HfZrZn2Ga4 (space group No. 139), +1% biaxial strain in the (110) plane by DFT (LDA) → density of states within about 0.2 eV of the Fermi level 0.285 states/eV per atom
Hf4Ti2SiGe3 (space group No. 38), +1.2% uniaxial strain along [100] by BLYP → density of states within about 0.2 eV of the Fermi level 0.946 states/eV per atom
RuFeZn4 (space group No. 47) by DFT-PBEsol → density of states within about 0.2 eV of the Fermi level 0.572 states/eV per atom, spin polarisation near the Fermi level -33.07 %, largest spin moment on one atom 2.110 μB, orbital moment of the most magnetic element 0.059 μB
ZrMoN2 (space group No. 123) by MGGAC → density of states within about 0.2 eV of the Fermi level 0.612 states/eV per atom
Zr4RuSi4 (space group No. 12), +1.2% shear strain between [010] and [001] by DFT-r2SCAN → density of states within about 0.2 eV of the Fermi level 0.430 states/eV per atom, energy relative to the unstrained cell 1.145 meV/atom, shear stress 1.788 GPa
2H-NbSe2 by vdW-DF3-opt2 (remark: doubtful: a label or description may not fit the structure that was computed) → density of states within about 0.2 eV of the Fermi level 0.970 states/eV per atom
ordered Sc3Hf0.5Zr0.5 (space group No. 25) by rSCAN → density of states within about 0.2 eV of the Fermi level 1.622 states/eV per atom
MgNdNi2P2 (space group No. 164) by PBEsol+U → density of states within about 0.2 eV of the Fermi level 0.479 states/eV per atom, spin polarisation near the Fermi level -1.42 %, largest spin moment on one atom 2.877 μB
PdCo2PtGe2 (space group P3m1) by DFT-PBEsol → density of states within about 0.2 eV of the Fermi level 0.749 states/eV per atom, shear modulus (Hill average) 42.15 GPa, Young's modulus (Hill average) 117.5 GPa, elastic constant C11 296.3 GPa, elastic constant C12 212.7 GPa, elastic constant C13 148.7 GPa
NbWMo (space group No. 67), at 16 GPa by DFT-r2SCAN → density of states within about 0.2 eV of the Fermi level 0.449 states/eV per atom, enthalpy relative to the C2/m structure 10.05 meV/atom
tetrataenite (NiFe) by DFT (LDA) → density of states within about 0.2 eV of the Fermi level 0.828 states/eV per atom, mean Fermi velocity 3.629 10⁵ m/s, spin polarisation near the Fermi level 1.94 %, largest spin moment on one atom 2.264 μB; vs measured: Fe0.5Ni0.5 (alloy, Fm-3m): ordered moment 2.6 μB (for Fe, neutron diffraction and magnetometry)
V2Sn (space group No. 139) by DFT (LDA) → density of states within about 0.2 eV of the Fermi level 0.713 states/eV per atom, mean Fermi velocity 3.100 10⁵ m/s
PdNb2Te6 (space group C2/m), -3% uniaxial strain along [010] by vdW-DF-cx → density of states within about 0.2 eV of the Fermi level 0.240 states/eV per atom
V6PdGa (space group No. 200) by TM (remark: doubtful: the cell isn't fully relaxed) → density of states within about 0.2 eV of the Fermi level 1.583 states/eV per atom, spin polarisation near the Fermi level 10.27 %, largest spin moment on one atom 0.116 μB
V2RhPt (space group No. 65) by rev-vdW-DF2 → density of states within about 0.2 eV of the Fermi level 0.926 states/eV per atom, mean Fermi velocity 4.005 10⁵ m/s
Fe2AgGa3 (space group No. 123) by PBEsol+SOC → density of states within about 0.2 eV of the Fermi level 0.798 states/eV per atom, largest spin moment on one atom 0.427 μB, largest orbital moment on one atom, in size 0.015 μB
AgTeS2 (space group No. 31), +2% biaxial strain in the (010) plane, other dimensions held by DFT-HSE06 → density of states within about 0.2 eV of the Fermi level 0.122 states/eV per atom, energy relative to the unstrained cell 2.946 meV/atom, mean in-plane stress, positive in tension 0.878 GPa
CaAuIn3 (space group No. 107) by DFT-PBEsol → density of states within about 0.2 eV of the Fermi level 0.322 states/eV per atom
Ti5MoCo4 (space group No. 123) by DFT-r2SCAN → density of states within about 0.2 eV of the Fermi level 0.987 states/eV per atom
Ti3Sn (space group Pmmn) by DFT-PBEsol → density of states within about 0.2 eV of the Fermi level 1.095 states/eV per atom
Fe3Ni2 (space group No. 164) by DFT-PBEsol → density of states within about 0.2 eV of the Fermi level 1.021 states/eV per atom, spin polarisation near the Fermi level -79.83 %, largest spin moment on one atom 2.747 μB; vs measured: Fe0.6Ni0.4 (alloy, Fm-3m): ordered moment 2.44 μB (polycrystal, for Fe, 298 K, disordered, neutron scattering)
Y3Sc3RhPbSi (space group P-6), -1.2% biaxial strain in the (0001) plane by DFT-r2SCAN (remark: doubtful: the average over energy may be far from the value at the Fermi level itself, and can even change the other way) → density of states within about 0.2 eV of the Fermi level 0.968 states/eV per atom
Sc2CoGaGe (space group No. 12), -3% uniaxial strain along [100] by DFT-r2SCAN → density of states within about 0.2 eV of the Fermi level 0.573 states/eV per atom, energy relative to the unstrained cell 7.444 meV/atom, uniaxial stress, positive in tension -4.735 GPa
Ba5AuZn4 (space group No. 123) by r2SCAN+SOC → density of states within about 0.2 eV of the Fermi level 0.847 states/eV per atom